First-principles data

According to PBE, ordered Hf0.5Zr1.5CrN3 in P-3m1 has a total magnetic moment per atom of 0.41 μB per atom.